crystal & case & theory & remark & result \\
\hline
aqueous cleavage of the As-O bond of As(OH)2-OAs(OH)2 (a cluster model of the native oxide of a III-V compound of As) by HF with H3O⁺ & 1 M pre-complexed etchant, +3 explicit H2O, direct reaction, no adduct formed & ωB97M-V/C-PCM//B3LYP-D4 & this method missed its lab check; the change with temperature is unreliable & log10 of the Eyring rate per bond in s⁻¹ (80 °C, 1 mol/L of preassociated etchant) 2.9 \\
Si-N bond-breaking reaction in wet etching of silicon nitride (modeled as a Si(NH$_2$)$_3$-NH$_2$ cluster) by aqueous HF$_2$⁻ with NH$_4$⁺ & associative route in 1 M pre-associated etchant with 3 extra explicit solvent waters & PBE0-D3(BJ)/SMD//B3LYP-D4 & this method missed its lab check; the change with temperature is unreliable; ωB97M-V's Si-N barriers are far below those from measured etch rates & log10 of the Eyring rate per bond in s⁻¹ (80 °C, 1 mol/L of preassociated etchant) 7.6 \\
the aqueous oxidation of the Ga-As bond of Ga(OH)2(H2O)-AsH2 (a cluster model of GaAs) by HO2⁻ & 3 further explicit waters, etchant at 1 mol/L, multistep oxidation & LC-ωPBE-D3(BJ)/SMD//B3LYP-D4 & this method missed its lab check; the change with temperature is unreliable; leaves out a competing branch in which the oxidant splits; B3LYP-D4 and ωB97M-V disagree, so the saddle may be misplaced; the metal has fewer neighbors than in many solids, so may react far more easily than its film; the metal may hold too few waters; ωB97M-V's barriers on metals are below measured ones & log10 of the Eyring rate per bond in s⁻¹ (80 °C, 1 mol/L of etchant) -4.2 \\
Ge–Si bond cleavage by aqueous OH⁻ in Ge(OSiH$_3$)$_3$-SiH$_3$ (a cluster model of SiGe beneath its native oxide) & plus 3 explicit H2O, etchant conc. 1 M, proceeding associatively & ωB97M-V/C-PCM//B3LYP-D4 & this method missed its lab check; the change with temperature is unreliable; ωB97M-V's barriers for Ge and SiGe are far above those from measured etch rates & log10 of the Eyring rate per bond in s⁻¹ (80 °C, 1 mol/L of etchant) -2.1 \\
Si–Ge bond cleavage in SiH(SiH$_3$)$_2$-GeH$_3$ (a cluster model of SiGe) by HF$_2$⁻ in aqueous solution & plus 3 explicit H2O, etchant conc. 1 M, proceeding associatively & r2SCAN-D4/SMD//B3LYP-D4 & this method missed its lab check; the change with temperature is unreliable; a lower path may exist; ωB97M-V's barriers for Ge and SiGe are far above those from measured etch rates & log10 of the Eyring rate per bond in s⁻¹ (80 °C, 1 mol/L of etchant) -4.0 \\
aqueous cleavage of the Si-O bond of Si(OH)2-O in the ring Si(OH)2O(Si(OH)2O)2 (a cluster model of strained SiO2) by H3PO4 & plus 3 explicit H2O, etchant conc. 1 M, proceeding associatively & ωB97M-V/C-PCM//B3LYP-D4 & this method missed its lab check; the change with temperature is unreliable & log10 of the Eyring rate per bond in s⁻¹ (80 °C, 1 mol/L of etchant) -0.4; log10 of the Eyring rate per bond in s⁻¹ (160 °C, 1 mol/L of etchant) -0.3 \\
aqueous-phase hydrolysis of the Al-O linkage by water in the AlF$_2$(H$_2$O)-OAl(OH)$_2$(H$_2$O) cluster representing Al$_2$O$_3$ & pure-water hydrolysis, 3 explicit water molecules added & ωB97M-V/C-PCM//B3LYP-D4 & this method missed its lab check; the change with temperature is unreliable; the metal has fewer neighbors than in many solids, so may react far more easily than its film; the metal may hold too few waters; ωB97M-V's barriers on metals are below measured ones; forms with a further bridge, which can be much lower, were left out & log10 of the Eyring rate per bond in s⁻¹ (80 °C, in pure water) 4.3; log10 of the Eyring rate per bond in s⁻¹ (160 °C, in pure water) 5.7 \\
the aqueous cleavage of the Si-Si bond of SiH2(OH)-SiH2SiH3 (a cluster model of silicon) by HF & 3 further explicit waters, etchant at 1 mol/L, associative path & DLPNO-CCSD(T)/CBS//B3LYP-D4 plus ωB97M-V/SMD solvation & this method missed its lab check; the change with temperature is unreliable & log10 of the Eyring rate per bond in s⁻¹ (80 °C, 1 mol/L of etchant) -1.4 \\